Computed values

1. m-HfO₂, Si-Nb pair (Si(Hf)–Nb(Hf)), net spin 0 μB at charge +1 and 1 μB at charge 0: HSE (remark: the host also self-traps holes; such energies were too low in their lab check) vertical emission energy for radiative hole capture at charge state 0 3.15 eV, vertical optical transition energy for hole ionization at q = +1 4.99 eV
2. amorphous In-Ga-Zn-O (In:Ga:Zn = 5:1:6), O atom (bonded to 2 In and 2 Zn; 3.18 Å from the defect) at an O vacancy (charge +2; the missing O was bonded to 2 In and 2 Zn; nearest metals In at 2.2 Å, Zn at 2.5 Å, Zn at 2.5 Å, Zn at 2.9 Å and Zn at 3.2 Å): HSE06 on r2SCAN geometries (remark: such values missed their lab check; a learned potential made the glass; includes a lasting rearrangement of the glass) ¹⁷O quadrupolar coupling constant C_Q -2.50 MHz